DFT results

monolayer WSSe (Se side down) supported on zinc(10-10) | r2SCAN+rVV10 | VL shift on addition of the two-dimensional layer 0.671 eV
junction between lanthanum indate and barium stannate on PrScO<sub>3</sub>(001) | a dielectric-dependent hybrid+SOC | valence band offset E<sub>v</sub>(first layer) − E<sub>v</sub>(second layer) 0.858 eV | calculated band gap E<sub>g</sub> of the first layer 4.90 eV | calculated band gap E<sub>g</sub> of the second layer 3.55 eV